RPBE ΔSCF on r2SCAN+rVV10 geometries predicts that an N atom (in C6H18N3Ti; bonded to 2 C and Ti; one of 2 alike) of the adsorbed product of the step Ti(NMe2)4 → Ti(NMe2)3* + NMe2* on bare Ni(111) slab (at a coverage of 1.20/nm²) (remark: its lab check passed, but had no case like this; the product may have lower forms; the hole is probably overscreened in this small cell) has a N 1s core-level binding energy relative to EF (calibrated against one experimental peak) of 397.82 eV.

rev-vdW-DF2 gives two C-for-S substitutions on adjacent sites of one S plane in free-standing 2H-phase monolayer WS2 an equilibrium charge state at midgap of 0.00 e.

r2SCAN on r2SCAN+rVV10 geometries gives intact adsorbed HBr on fluorinated m-HfO2(001) with 7.6 bridging F/nm² (at a coverage of 0.95/nm²) (remark: one of several forms of this termination; the surface is metastable, as it has a lower form; at best metastable, as a reacted form is lower) an adsorbate-induced vacuum level shift relative to the adsorbate-free surface of -0.39 eV.

transition-state theory on RPBE with r2SCAN+rVV10's prefactor predicts that a single Mn atom adsorbed at an A-type, square-microfaceted step of Cu(111) (remark: the same calculation in r2SCAN+rVV10 missed its lab check on barriers) has a hopping rate per path along the step edge, at its foot, at 25 °C of 2.8e+08 s⁻¹, a hopping rate per path along the step edge, at its foot, at 100 °C of 1.8e+09 s⁻¹, a hopping rate per path along the step edge, at its foot, at 250 °C of 1.6e+10 s⁻¹ and a hopping rate per path along the step edge, at its foot, at 400 °C of 5.1e+10 s⁻¹.

PBEsol on HSE06 geometries gives a complex of indium on a lattice site and platinum on a lattice site in elemental silicon-I (charge 0, spin 1/2, about Cs symmetry, nucleus: Si with 4 Si at 2.36 Å, 7.85 Å from the atom with the most spin, mean of 2 alike) a site spin magnetisation (Voronoi-cell integration) of 0.018 electrons.

DFT (r2SCAN) gives solute Rh atoms in HfN (hafnium mononitride) (space group Fm-3m, no. 225) (Δμi ≤ 0 and vacancy E_f ≥ 0 as the only bounds on the rich limits, no limits from other compounds) (remark: not checked against measurements) a Q_int (equilibrium, Hf-rich, from the most stable site) of 6.27 eV and a Q_int (equilibrium, N-rich, from the most stable site) of 6.95 eV.

PBEsol on HSE06 geometries predicts that a complex of a fluorine atom occupying an oxygen lattice site and an oxygen-site vacancy in hexagonal germanium oxide (charge 0, spin 1/2, about C1 symmetry, nucleus: Ge with 3 O at 1.78 to 1.79 Å, with the most spin) (remark: this charge is never the stable one; the isotropic part lacks core polarization) has an a_iso(⁷³Ge) of -503 MHz and an anisotropic ⁷³Ge hyperfine coupling constant b (A∥ = a + 2b) of -9.83 MHz.

DFT (r2SCAN) predicts that Si at the Σ9 (221)[1-10] symmetric tilt grain boundary in bcc W (substituting on the most open W site, one solute atom per 0.90 nm²) (remark: this method missed its lab check) has an energy change on moving the solute from a substitutional site in bulk W to the segregation site of 0.01 eV.

transition-state theory on rev-vdW-DF2 with r2SCAN+rVV10's prefactor predicts that a single Ag adatom on the uncovered wurtzite ZnO(10-10) surface (remark: the same calculation in r2SCAN+rVV10 missed its lab check on barriers; only a scale, as the barrier is under 3 kT) has a hop frequency per pathway in the easiest direction at 25 °C of 1.7e+11 s⁻¹, a hop frequency per pathway in the easiest direction at 100 °C of 2.4e+11 s⁻¹, a hop frequency per pathway in the easiest direction at 250 °C of 3.7e+11 s⁻¹ and a hop frequency per pathway in the easiest direction at 400 °C of 4.6e+11 s⁻¹.

optB88-vdW//rev-vdW-DF2 gives the reaction Rh(EtCp)(cod)* → Rh(EtCp)* + cod* on Rh(211) precovered with 11.2 H per nm² (1.78 nm² cell, cod: 1,5-cyclooctadiene) (remark: the same calculation in rev-vdW-DF2 missed its lab check on clean surfaces' barriers; the barrier may be too high, as the path starts above the reactants' lowest state; a lower path, on which other bonds change too, may exist; DFT didn't follow the whole path) a transition-state level on the energy profile, with the gas-phase reactant as zero of -0.65 eV.

LAK on r2SCAN geometries gives an O atom (bonded to 2 Ga and 1 Zn; 3.18 Å from the defect) at an O vacancy holding two H (charge +2; as one H on metal and a hydroxyl; the missing O was bonded to 3 Ga; nearest metals Ga at 1.5 Å, Zn at 2.9 Å, Ga at 3.0 Å, Ga at 3.0 Å and Ga at 3.0 Å) in amorphous In-Ga-Zn-O (In:Ga:Zn = 1:4:1) (remark: such values missed their lab check; a learned potential made the glass; includes a lasting rearrangement of the glass) a ¹⁷O QCC (C_Q) of 4.78 MHz.

r2SCAN with half a core hole predicts that an O atom (neighbours Ga at 1.79 Å (which has 4 O), In at 2.15 Å (6 O), In at 2.16 Å (6 O); 3.67 Å from the defect) at an O vacancy (charge 0; the missing O was bonded to 1 In and 2 Zn; nearest metals In at 1.2 Å, Zn at 2.3 Å, Zn at 2.4 Å, In at 3.0 Å and Zn at 3.1 Å) in amorphous In-Ga-Zn-O (In:Ga:Zn = 2:1:3) (remark: such values missed their lab check; a learned potential made the glass; includes a lasting rearrangement of the glass) has an oxygen K-edge absorption threshold shift ΔE relative to the same atom in the absence of the defect of -0.31 eV and an O K-edge absorption centroid shift relative to the same atom without the defect of 0.03 eV.